DFT results

- Ti2MoAl [P4/mmm, No. 123]: r2SCAN resistivity–mean free path product along the worst axis 17.7 ×10⁻¹⁶ Ω m²
- MnOsSb2O6 [P21/c, No. 14]: r2SCAN+U atomic volume 12.5 A^3/atom
- Zr4InSnC2 [P-6m2]: r2SCAN indium electric field gradient (Vzz) -26.3 ×10²¹ V/m², η of the EFG at In 0.00, magnitude of CQ(In) 490 MHz, highest-frequency In NQR line 81.7 MHz, tin electric field gradient (Vzz) -32.3 ×10²¹ V/m², η of the EFG at Sn 0.00
- Ni7Ga3 [C2/m, No. 12]: r2SCAN resistivity–mean free path product along the worst axis 26.0 ×10⁻¹⁶ Ω m²
- K3NaS2 [Ibam, No. 72]: r2SCAN+rVV10 electron effective mass m* 0.35 m0
- Sr2AmRuO6 [P21/c, No. 14]: r2SCAN Sr 4d PDOS at EF (states/eV/Sr atom) 0.008, Am 6d PDOS at EF (states/eV/Am atom) 0.036, Am 5f PDOS at EF (states/eV/Am atom) 0.32, Ru 4d PDOS at EF (states/eV/Ru atom) 0.39, O 2p PDOS at EF (states/eV/O atom) 0.025
- Ba2HfZrS6 [Fm-3m, No. 225]: r2SCAN+rVV10 electron effective mass m* 0.29 m0
- TaMnPt6 [P4/mmm, No. 123]: r2SCAN elastic tensor component C11 410 GPa, elastic tensor component C12 139 GPa, elastic tensor component C13 204 GPa, elastic tensor component C33 369 GPa, elastic tensor component C44 139 GPa, elastic tensor component C66 74.6 GPa
- HfZr3C2Sb2 [P3m1, No. 156]: r2SCAN ε2^inter(0.5 eV) 36, ε2^inter(0.75 eV) 35, ε2^inter(1 eV) 27, ε2^inter(1.25 eV) 24, ε2^inter(1.5 eV) 24, ε2^inter(2 eV) 17
- Pa3PuO8 [Pm-3m, No. 221]: r2SCAN net magnetization 0.50 T, degree of spin polarisation at the Fermi energy 92 %
- NaP3O8 [C2/m]: r2SCAN shifted to the HSE06 gap direct-transition absorption onset at α = 1 × 10⁴ cm⁻¹ 7.35 eV, calculated absorption threshold measured from the band-gap energy 0.69 eV, direct-transition absorption onset at α = 10 × 10⁴ cm⁻¹ 8.26 eV, direct optical absorption coefficient α at λ = 589 nm 0.00 per μm, ideal solar conversion efficiency of a 0.5 micron thick PV cell without phonon-assisted absorption 0.0 %
- Ba2AlF7 [C2/c, No. 15]: r2SCAN magnitude of CQ(Al) 3.18 MHz, highest-frequency Al NQR line 0.919 MHz